Calculated properties

- amorphous oxide of Ga and Zn in the atomic ratio 5:1, Ga atom (bonded to 4 O; 2.14 Å from the defect) at an O vacancy with one H 2.1 Å away (charge -1; as H on metal; the missing O was bonded to 3 Ga; the metals nearest to the vacant site are Ga at 1.5 Å, Ga at 1.6 Å, Ga at 2.1 Å, Ga at 3.2 Å and Zn at 3.3 Å): DFT (r2SCAN) (remark: such values missed their lab check; a learned potential made the glass; metals trap two of the electrons) ⁷¹Ga quadrupole coupling constant (C_Q) 27.6 MHz, η (EFG) 0.72
- alpha-quartz SiO2 in P3221, Mg on Si's site next to S on O's site, in its lowest form at each charge: DD-r2SCAN (remark: not checked against measurements) algebraically smallest eigenvalue of P$_{ij}$, the elastic dipole tensor, in the 0 charge state (positive if the crystal expands) -7.6 eV, intermediate principal elastic dipole component, charge 0 (sign convention: positive = expansive) 2.3 eV, elastic dipole tensor, max. principal value (q = 0, > 0 for expansion) 13.6 eV
- bare Mo(110), band of the C-C stretch of CH bonded to two C and Mo (mixed with the bend of CH bonded to two C and two Mo; the 3rd highest in wavenumber of 3 such; one mode per cell) at the reacting site after the step C5H5* → C5H4* + H* (earlier: Cp is adsorbed alone), 1.1 nm² cell: DFT-PBEsol (remark: the product may have lower forms) average interatomic distance in the bonds that stretch 1.438 Å
- hexagonal gallium nitride, calcium–manganese complex (CaGa–MnGa), charge +1, spin 1, about Cs symmetry, nucleus: N with 1 Mn at 1.82 Å and 3 Ga at 2.02 to 2.03 Å, 1.82 Å from the atom with the most spin, mean of 2 alike: r2SCAN on HSE06 geometries ¹⁴N nuclear quadrupole coupling constant 0.94 MHz, Voronoi spin population of the atom -0.010 electrons
- La/Cl co-substituted polar orthorhombic Hf$_{0.5}$Zr$_{0.5}$O$_2$, La at 6.25% of the cation sublattice and Cl at 3.12% of the anion sublattice, stress-free, one quasi-random Hf15Zr15La2O62Cl2 cell, uniform polarization reversal with oxygen crossing the cation planes, through Pbcm: DFT (r2SCAN) (remark: not checked against measurements) barrier height for polarization switching 112.9 meV per formula unit, energy of the polarization-reversed state with respect to the starting state, for a fixed dopant arrangement 11.1 meV per formula unit, c-axis spontaneous polarization, half the polarization change on switching 60.6 μC/cm2
- amorphous In-Ga-Zn oxide (In:Ga:Zn = 2:1:1), Ga atom (bonded to 4 O; 3.67 Å from the defect) at an O vacancy with one H 3.7 Å away (charge -1; as H on metal; the missing O was bonded to 1 In, 1 Ga and 1 Zn; the metals nearest to the vacant site are In at 2.2 Å, In at 2.6 Å, Ga at 3.3 Å, Zn at 3.6 Å and Ga at 3.8 Å): HSE06 on r2SCAN geometries (remark: such values missed their lab check; a learned potential made the glass; it may ionize in a larger cell; metals trap two of the electrons, and in HSE06 such forms are almost never as stable as charge +1; includes a lasting rearrangement of the glass) ⁷¹Ga quadrupole coupling constant (C_Q) 19.5 MHz
- alpha-AlF3 in R-3c, Br on F's site: hybrid DFT (HSE06) (remark: a charge may not be stable; the carriers may be the host's own; the host's gap may be too narrow) E(2+/3+) - E$_{VBM}$ 0.20 eV, E$_{CBM}$ - E(2+/3+) 10.34 eV
- hydroxylated m-HfO$_2$(-111) with 2.3 terminal OH, 2.3 bridging OH and 2.3 H$_2$O per nm², surface Hf atom (bonded to 6 O, and to Br of the adsorbate; 1.9 Å below the adsorbate-free surface's top heavy atom) beside reacted HBr (split into Br (on Hf) and H (on O)), coverage 0.76 per nm²: r2SCAN ΔSCF on r2SCAN+rVV10 geometries (remark: its lab check passed, but had no case like this; other products may be lower; less sure for a transition metal in a compound) Hf 4f7/2 BE shift from the substrate signal 0.17 eV, initial-state component of the Hf 4f7/2 binding energy shift with respect to the substrate line 0.15 eV, Hf 4f7/2 XPS shift due to final-state effects, measured from the substrate's own peak 0.02 eV
- adsorbate-free TiN(100), band of the Hf-Cl stretch of Cl bonded to Hf and Ti (2 modes per cell) at the reacting site after the step HfCl4 → HfCl3* + Cl*, 1.2 nm² cell: rev-vdW-DF2 (remark: the product may have lower forms) average interatomic distance in the bonds that stretch 2.377 Å
- TS2 structure on the Al–O cleavage pathway of AlCl2(H2O)-OAl(OH)2(H2O) (a molecular model of Al2O3) reacting with H3PO4 in water, 3 further explicit waters, etchant at 1 mol/L, a path on which the metal first binds the new group; at this point: Al-O breaks: B3LYP-D4/C-PCM Al(central)–O(leaving) bond length 2.576 Å, imag. freq. (abs. value) 97 cm-1
- In vacancy in the interface region of HfO$_2$ on In-terminated InAs(001), 3.5 Å into the InAs from interface 2, the lower cation-terminated (001) face of InAs against HfO2, at a site bonded to 4 As: hybrid DFT (HSE06) (remark: one site in one model; a metastable level; not converged with the cell's size; this method missed its lab check; includes rebonding) position of the vertical 0 → -1 level above the top of the valence band of InAs 0.84 eV, reorganisation energy released in charge state -1 after vertical charge transition from 0 0.65 eV, total mass-weighted displacement, 0/-1 10.6 amu^½ Å
- crystalline ZnSe (F-43m) containing 6.25 P_Se impurities per hundred Se sites (1.4×10²¹ cm⁻³), periodic array of neutral dopants, at the undoped r2SCAN lattice: DFT (r2SCAN) (remark: not checked against measurements) average linear lattice expansion if the cell were free to relax -0.293 %, linear lattice strain per unit dopant concentration -2.13 Å^3, calculated band gap change due to dopant-induced lattice strain alone 0.038 eV